Simulation summary

compound  symmetry  method  calculated VBM–CBM gap [eV]
LiMoSiO4  Cmcm  hybrid DFT (HSE06)  3.28
manganese gallium fluoride MnGaF5  Immm  hybrid DFT (HSE06)  4.90
rubidium indium neptunium chloride RbIn2NpCl6  R3  hybrid DFT (HSE06)  3.56
TlTaOCl4  C2  hybrid DFT (HSE06)  3.04